Simulation summary

## Ca2ScRuO6 in P21/c, (010)-oriented surface, O-terminated, with O and Ca beneath
DFT-r2SCAN results
Δz of surface O (positive away from the slab center): -0.28 angstrom

## Co8Ge in I4/mmm, (301) surface, ending in Co8Ge over Co8Ge
DFT-r2SCAN results
Δz of surface Ge (positive away from the slab center): 0.24 angstrom

## C16H6O8Zn2 in C2/c, (10-1) surface, ending in O over CO and H
r2SCAN+rVV10 results
Δz of surface O (positive away from the slab center): -0.28 angstrom

## Heusler InAu2Pr(100) slab, top layer a half layer of Au, then PrIn
DFT-r2SCAN results
Δz of surface Au (positive away from the slab center): -0.29 angstrom

## MgCrO$_{4}$ in Cmcm, (112)-oriented surface, terminated by O over O, O and CrO
DFT-r2SCAN results
Δz of surface O (positive away from the slab center): 0.39 angstrom

## Sc$_{2}$IrO$_{6}$ in P4$_{2}$/mnm, (110)-oriented surface, terminated by O over 2 O
DFT-r2SCAN results
Δz of surface O (positive away from the slab center): -0.10 angstrom

## double perovskite La$_{2}$NiIrO$_{6}$, (11$\bar{3}$)-oriented surface, terminated by O over 3 O
DFT-r2SCAN results
Δz of surface O (positive away from the slab center): -0.17 angstrom

## AgCr$_{2}$Te$_{4}$ in Fd$\bar{3}$m, (110)-oriented surface, terminated by a half layer of Cr over Te
r2SCAN+rVV10 results
Δz of surface Cr (positive away from the slab center): -0.22 angstrom